| Formula | Space group | System | Method | Remark | Result | experimental value |
|---|---|---|---|---|---|---|
| WPb<sub>3</sub>O<sub>6</sub> | Cm | - | r²SCAN+rVV10 | - | calculated least direct gap 2.15 eV | - |
| CrCuSrF<sub>7</sub> | Imma | - | DFT-r2SCAN | - | volume 13.9 Å³ per atom | - |
| Fe<sub>2</sub>ReTaB<sub>2</sub> | Pmn2<sub>1</sub> | - | DFT-r2SCAN | - | largest atomic moment 2.15 μB; magnetisation 0.00 T; size of the spin polarisation at Fermi level 0.0 %; lead of parallel spins over the best other order -48.3 meV per magnetic atom | - |
| CrAl<sub>2</sub>S<sub>4</sub> | I-4 | - | DFT-r2SCAN | - | formation energy -1.09 eV per atom | - |
| tetragonal BaO<sub>2</sub> | I4/mmm | - | DFT-HSE06 | - | calculated band gap 3.72 eV | - |
| LaIr2B3 | P6/mmm | - | DFT-r2SCAN | - | volume 13.6 Å³ per atom | - |
| Cu2HgSiS4 | I-4 | - | DFT-HSE06 | - | calculated band gap 1.99 eV | - |
| AgMn<sub>2</sub>Li<sub>4</sub>As<sub>3</sub> | Pmm2 | - | DFT-r2SCAN | - | largest atomic moment 4.05 μB; magnetisation 0.00 T; lead of parallel spins over the best other order -401 meV per magnetic atom | - |
| AuCsS<sub>2</sub> | P4/mbm | - | DFT-HSE06 | - | net magnetic moment 0.00 μB per atom | - |
| BiLi<sub>3</sub>O<sub>4</sub> | I4/mmm | - | DFT-r2SCAN | - | formation energy -1.66 eV per atom | - |
| HgPdF6 | R-3m | - | DFT (LDA) | - | net magnetic moment 0.00 μB per atom | - |
| Sc<sub>3</sub>C<sub>2</sub>Cl | P6<sub>3</sub>/mmc | - | r²SCAN+rVV10 | - | density 3.62 g/cm³; energy above competing phases -65 meV/atom; cohesive energy 6.14 eV/atom | - |
| SnFe<sub>2</sub>Mg<sub>3</sub>S<sub>8</sub> | R-3m | - | DFT-r2SCAN | - | largest atomic moment 3.57 μB; magnetisation 0.00 T; lead of parallel spins over the best other order -85 meV per magnetic atom | - |
| rhombohedral TiF<sub>3</sub> | - | - | DFT-r2SCAN | - | density 3.05 g/cm³; energy above competing phases -181 meV/atom; cohesive energy 5.48 eV/atom | density = 2.98 g/cm³, cohesive energy = 5.36 eV per atom (heats of formation) |
| CrInF<sub>6</sub> | Imma | - | r²SCAN+U | - | largest atomic moment 2.41 μB; magnetisation 0.00 T; lead of parallel spins over the best other order -5 meV per magnetic atom | - |
| BiBaO<sub>2</sub>I | Cmcm | gap: HSE06, wavelength: 589, thickness: 500 | r²SCAN+rVV10 with independent particles and HSE06's gap, at long wavelengths | - | long-wave refractive index by independent particles 2.12; long-wave birefringence by independent particles 0.104 | - |
| Lu<sub>3</sub>BaO<sub>4</sub>N | Cmc2<sub>1</sub> | - | DFT-PBE | - | volume 15.0 Å³ per atom | - |
| Zn2MnPI3 | Pmm2 | - | DFT-r2SCAN | - | density 4.63 g/cm³; energy above competing phases 20 meV/atom; cohesive energy 2.51 eV/atom | - |
| TiSeS | P3m1 | - | HSE06+D3 | - | density 4.61 g/cm³; energy above competing phases -1 meV/atom | - |
| BeCuP | F-43m | - | HSEsol | - | calculated least direct gap 2.27 eV; density 4.60 g/cm³; energy above competing phases 72 meV/atom | - |
| FeS<sub>3</sub> | Im-3 | - | DFT-PBE | - | volume 15.5 Å³ per atom | - |
| PtBaKF<sub>7</sub> | P1 | - | DFT-HSE06 | - | calculated band gap 4.82 eV | - |
| TiKAs | P4/nmm | - | r²SCAN+rVV10 | the magnetic order is undecided | net magnetic moment 0.65 μB per atom | - |
| Mn2CoRh | Fm-3m | transition: Curie | PBE linear response | - | Curie-Weiss temperature by linear response 399 K; magnon bandwidth by linear response 472 meV | - |